β-Al₀.₂₅In₀.₂₅Ga₁.₅O₃/β-(AlₓGa₁₋ₓ)₂O₃ (x = 0.75) on β-Al₁.₅In₀.₂₅Ga₀.₂₅O₃(010) by a dielectric-dependent hybrid+SOC (remark: this method failed a lab check: barrier for holes) → valence band offset ΔEv (positive if lower in β-Al₁.₅Ga₀.₅O₃) 0.188 eV
BaZrO3/BaSnO3 on BaZrO3(001) by a dielectric-dependent hybrid+SOC → valence band offset ΔEv (positive if lower in BaSnO₃) 0.0910 eV, calculated Eg(BaZrO₃) 5.16 eV, calculated Eg(BaSnO₃) 2.64 eV
In0.1875Ga0.8125P/ZnS on In0.125Ga0.875P(110) by HSE06+SOC → valence band offset ΔEv (positive if lower in ZnS) 1.06 eV, calculated Eg(In₀.₁₈₇₅Ga₀.₈₁₂₅P) 2.13 eV, calculated Eg(ZnS) 3.10 eV
In₀.₆₈₇₅Ga₀.₃₁₂₅As₀.₈₁₂₅P₀.₁₈₇₅/In₀.₃₁₂₅Al₀.₆₈₇₅As₀.₈₇₅P₀.₁₂₅ on InP(001) by HSE06+SOC → valence band offset ΔEv (positive if lower in In₀.₃₁₂₅Al₀.₆₈₇₅As₀.₈₇₅P₀.₁₂₅) 0.259 eV, calculated Eg(In₀.₆₈₇₅Ga₀.₃₁₂₅As₀.₈₁₂₅P₀.₁₈₇₅) 0.660 eV
InₓGa₁₋ₓAs (x = 0.4375)/In₀.₄₃₇₅Al₀.₃₁₂₅Ga₀.₂₅P on GaAs(001) by HSE06+SOC → valence band offset ΔEv (positive if lower in In₀.₄₃₇₅Al₀.₃₁₂₅Ga₀.₂₅P) 0.809 eV, calculated Eg(In₀.₄₃₇₅Ga₀.₅₆₂₅As) 0.784 eV
β-(AlₓGa₁₋ₓ)₂O₃ (x = 0.125)/β-(AlₓGa₁₋ₓ)₂O₃ (x = 0.375) on β-Al₀.₂₅Ga₁.₇₅O₃(010) by a dielectric-dependent hybrid+SOC (remark: this method failed a lab check: barrier for holes) → valence band offset ΔEv (positive if lower in β-Al₀.₇₅Ga₁.₂₅O₃) 0.00352 eV
CaSnO3/PbTi0.25Ge0.75O3 on GdScO3(001) by a dielectric-dependent hybrid+SOC → valence band offset ΔEv (positive if lower in PbTi₀.₂₅Ge₀.₇₅O₃) -1.77 eV, calculated Eg(CaSnO₃) 4.95 eV, calculated Eg(PbTi₀.₂₅Ge₀.₇₅O₃) 2.44 eV
Al₀.₄₃₇₅Ga₀.₅₆₂₅As₀.₃₇₅P₀.₆₂₅/MgS on GaAs(110) by HSE06+SOC → valence band offset ΔEv (positive if lower in MgS) 2.34 eV, calculated Eg(Al₀.₄₃₇₅Ga₀.₅₆₂₅As₀.₃₇₅P₀.₆₂₅) 1.95 eV, calculated Eg(MgS) 4.53 eV
LaGaO₃/SrTiO₃ on SrTiO₃(001) by a dielectric-dependent hybrid+SOC → valence band offset ΔEv (positive if lower in SrTiO₃) -0.323 eV, calculated Eg(LaGaO₃) 5.78 eV, calculated Eg(SrTiO₃) 3.45 eV
InₓGa₁₋ₓAs (x = 0.3125)/InₓAl₁₋ₓP (x = 0.625) on In₀.₂₅Al₀.₇₅As(001) by HSE06+SOC → valence band offset ΔEv (positive if lower in In₀.₆₂₅Al₀.₃₇₅P) 0.643 eV, calculated Eg(In₀.₃₁₂₅Ga₀.₆₈₇₅As) 0.801 eV
Ge₁₋ₓSnₓ (x = 0.0625)/GaAs₁₋ₓSbₓ (x = 0.5) on In₀.₂Ga₀.₈As(110) by HSE06+SOC → valence band offset ΔEv (positive if lower in GaAs₀.₅Sb₀.₅) 0.115 eV, calculated Eg(Ge₀.₉₃₇₅Sn₀.₀₆₂₅) 0.370 eV, calculated Eg(GaAs₀.₅Sb₀.₅) 0.845 eV
Y0.5Bi0.5ScO3/BiGaO3 on SrTiO3(001) by a dielectric-dependent hybrid+SOC → valence band offset ΔEv (positive if lower in BiGaO₃) 0.00328 eV, calculated Eg(Y₀.₅Bi₀.₅ScO₃) 4.16 eV, calculated Eg(BiGaO₃) 3.19 eV
NaSbO3/AgNbO3 on NdGaO3(001) by a dielectric-dependent hybrid+SOC → valence band offset ΔEv (positive if lower in AgNbO₃) -1.82 eV, calculated Eg(NaSbO₃) 3.60 eV, calculated Eg(AgNbO₃) 2.06 eV
In0.1875Ga0.8125P/ZnS0.25Se0.75 on In0.125Ga0.875P(110) by HSE06+SOC → valence band offset ΔEv (positive if lower in ZnS₀.₂₅Se₀.₇₅) 0.508 eV, calculated Eg(In₀.₁₈₇₅Ga₀.₈₁₂₅P) 2.13 eV, calculated Eg(ZnS₀.₂₅Se₀.₇₅) 2.52 eV
Ge/GaAs0.75Sb0.25 on GaAs(110) by HSE06+SOC → valence band offset ΔEv (positive if lower in GaAs₀.₇₅Sb₀.₂₅) 0.195 eV, calculated Eg(Ge) 0.711 eV, calculated Eg(GaAs₀.₇₅Sb₀.₂₅) 0.959 eV
PbTiO₃/CaSnO₃ on La₀.₅Bi₀.₅ScO₃(001) by a dielectric-dependent hybrid+SOC → valence band offset ΔEv (positive if lower in CaSnO₃) 1.86 eV, calculated Eg(PbTiO₃) 2.30 eV, calculated Eg(CaSnO₃) 4.59 eV
AgTaO3/NaSbO3 on LaAl0.75Ga0.25O3(001) by a dielectric-dependent hybrid+SOC → valence band offset ΔEv (positive if lower in NaSbO₃) 1.87 eV, calculated Eg(AgTaO₃) 2.93 eV, calculated Eg(NaSbO₃) 3.94 eV
ZnTe/InAs₁₋ₓPₓ (x = 0.5) on GaSb(110) by HSE06+SOC → valence band offset ΔEv (positive if lower in InAs₀.₅P₀.₅) 0.00714 eV, calculated Eg(ZnTe) 1.95 eV, calculated Eg(InAs₀.₅P₀.₅) 0.526 eV
AgNbO₃/KNbO₃ on AgNbO₃(001) by a dielectric-dependent hybrid+SOC → valence band offset ΔEv (positive if lower in KNbO₃) 0.763 eV, calculated Eg(AgNbO₃) 2.26 eV, calculated Eg(KNbO₃) 2.96 eV
Ge/AlAs0.8125Sb0.1875 on GaAs(110) by HSE06+SOC → valence band offset ΔEv (positive if lower in AlAs₀.₈₁₂₅Sb₀.₁₈₇₅) 0.829 eV, calculated Eg(Ge) 0.711 eV, calculated Eg(AlAs₀.₈₁₂₅Sb₀.₁₈₇₅) 1.40 eV
KNbO₃/BaₓCa₁₋ₓTiO₃ (x = 0.5) on KNbO₃(001) by a dielectric-dependent hybrid+SOC → valence band offset ΔEv (positive if lower in Ba₀.₅Ca₀.₅TiO₃) -0.110 eV, calculated Eg(KNbO₃) 2.89 eV, calculated Eg(Ba₀.₅Ca₀.₅TiO₃) 3.29 eV
ZnSe/AlP on GaAs₀.₃₄P₀.₆₆(110) by HSE06+SOC → valence band offset ΔEv (positive if lower in AlP) 0.153 eV, calculated Eg(ZnSe) 2.33 eV, calculated Eg(AlP) 2.21 eV
In₀.₁₂₅Al₀.₃₁₂₅Ga₀.₅₆₂₅N/GaN on GaN(0001) by HSE06+SOC (remark: this method failed a lab check: barrier for holes) → valence band offset ΔEv (positive if lower in GaN) -0.0110 eV
HgₓZn₁₋ₓSe (x = 0.5)/InₓAl₁₋ₓP (x = 0.6875) on In₀.₂₅Ga₀.₇₅As(110) by HSE06+SOC → valence band offset ΔEv (positive if lower in In₀.₆₈₇₅Al₀.₃₁₂₅P) 0.207 eV, calculated Eg(Hg₀.₅Zn₀.₅Se) 0.827 eV, calculated Eg(In₀.₆₈₇₅Al₀.₃₁₂₅P) 2.08 eV
AlₓGa₁₋ₓN (x = 0.125)/AlₓGa₁₋ₓN (x = 0.6875) on GaN(10−10) by HSE06+SOC (remark: this method failed a lab check: barrier for holes) → valence band offset ΔEv (positive if lower in Al₀.₆₈₇₅Ga₀.₃₁₂₅N) 0.289 eV
Sr0.5Ca0.5SnO3/Ba0.5Pb0.5ZrO3 on Sr0.5Pb0.5Hf0.5Sn0.5O3(001) by a dielectric-dependent hybrid+SOC → valence band offset ΔEv (positive if lower in Ba₀.₅Pb₀.₅ZrO₃) -1.31 eV, calculated Eg(Sr₀.₅Ca₀.₅SnO₃) 4.30 eV, calculated Eg(Ba₀.₅Pb₀.₅ZrO₃) 4.17 eV
NaNbO₃/NaSbO₃ on CaTiO₃(001) by a dielectric-dependent hybrid+SOC → valence band offset ΔEv (positive if lower in NaSbO₃) 0.824 eV, calculated Eg(NaNbO₃) 3.54 eV, calculated Eg(NaSbO₃) 3.93 eV
NaSbO₃/NaNbO₃ on SrTiO₃(001) by a dielectric-dependent hybrid+SOC → valence band offset ΔEv (positive if lower in NaNbO₃) -0.585 eV, calculated Eg(NaSbO₃) 3.31 eV, calculated Eg(NaNbO₃) 3.48 eV
β-Al0.25In0.25Ga1.5O3/β-Al0.75In0.5Ga0.75O3 on β-Al0.75In0.5Ga0.75O3(010) by a dielectric-dependent hybrid+SOC (remark: this method failed a lab check: barrier for holes) → valence band offset ΔEv (positive if lower in β-Al₀.₇₅In₀.₅Ga₀.₇₅O₃) 0.0127 eV
AlₓGa₁₋ₓN (x = 0.1875)/InₓGa₁₋ₓN (x = 0.375) on In₀.₁Ga₀.₉N(0001) by HSE06+SOC (remark: this method failed a lab check: barrier for holes) → valence band offset ΔEv (positive if lower in In₀.₃₇₅Ga₀.₆₂₅N) -0.437 eV
β-(AlₓGa₁₋ₓ)₂O₃ (x = 0.125)/β-(AlₓGa₁₋ₓ)₂O₃ (x = 0.625) on β-AlGaO₃(001) by a dielectric-dependent hybrid+SOC (remark: this method failed a lab check: barrier for holes) → valence band offset ΔEv (positive if lower in β-Al₁.₂₅Ga₀.₇₅O₃) 0.183 eV
Al0.25Ga0.75N/In0.125Ga0.875N on GaN(10−10) by HSE06+SOC (remark: this method failed a lab check: barrier for holes) → valence band offset ΔEv (positive if lower in In₀.₁₂₅Ga₀.₈₇₅N) -0.307 eV